Calculated properties

crystal	case	theory	shortest Co-O distance (center to ligand) [Å]	longest Co-O distance (center to ligand) [Å]	smallest O-Co-O angle [degrees]	largest O-Co-O angle [degrees]
gaseous Co(OAc)3⁻	quartet, anion of: tris(acetato)cobalt	ωB97X-D3(BJ)	2.156	2.162	61	161